DFT results

Crystal; Symmetry; Theory; Remark; E_form [eV atom⁻¹]; expt.
Al3NAs2; I-4m2; GGA-PBEsol; -; -0.50; -
NbRuRhAl; P4mm; LDA; doubtful: it includes the strain energy of another functional's geometry; -0.62; -
Zr3WN4; Pm-3m; GGA-PBEsol; -; -1.43; -
YSc2AlN4; Cmmm; r²SCAN; -; -1.84; -
Ir2CS; P63/mmc; GGA-PBE; doubtful: it includes the strain energy of another functional's geometry; 0.75; -
zinc-blende CdSe; F-43m; PET-MAD-S 1.6 (machine-learned potential); -; -0.76; CdSe (α (hexagonal), P63mc): formation enthalpy = -136 kJ/mol (298 K)
K7NaO4; P-43m; GGA-PBEsol; -; -1.08; -
Ta2RuAg; I4/mmm; r²SCAN; -; 0.10; -
B32 LiAl; -; PET-MAD-S 1.6 (machine-learned potential); -; -0.19; formation enthalpy = -48.1 kJ/mol (298 K)
ZrTaCN; P4/mmm; MACE-MPA-0 (machine-learned potential); -; -1.04; -
V3N; P6_322; r²SCAN; -; -0.77; -
defect chalcopyrite CdIn2Se4; -; LDA; -; -0.53; -